DFT results

Task: estimate the r2SCAN+rVV10 result for HfSi2N4 (space group P21/c).
Answer: mass density 6.27 g/cm3, signed distance to the hull of all other phases (positive above) 76 meV per atom and cohesive energy 6.54 eV/atom

Q: What does DFT (r2SCAN) give for BiNbO4 (space group Cc)?
A: The bulk modulus K is 37 GPa.